Simulation summary

Calculations on the elementary step HCOOH* → COOH* + H* on EtCp-covered Ru(0001) (1.3 EtCp nm⁻²) (surface cell area 1.59 nm²) with harmonic transition-state theory on RPBE//rev-vdW-DF2 (remark: any barrier to entering the layer is left out) yield a log10 of the reactive uptake coefficient at 300 °C, excluding site blocking by the layer of -8.0. Calculations on a Ga atom (bonded to 4 O; 3.31 Å from the defect) at interstitial H (charge -1; as a hydroxyl; nearest metals Ga at 2.4 Å, In at 2.6 Å, Ga at 2.6 Å, In at 3.0 Å and Zn at 3.1 Å) in amorphous In-Ga-Zn oxide (In:Ga:Zn = 2:3:1) with r²SCAN (remark: such values missed their lab check; a learned potential made the glass; metals trap two of the electrons, and in HSE06 such forms are almost never as stable as charge +1) yield a quadrupole interaction constant C_Q of the ⁷¹Ga nucleus of 17.4 MHz and an EFG asymmetry parameter η of 0.59.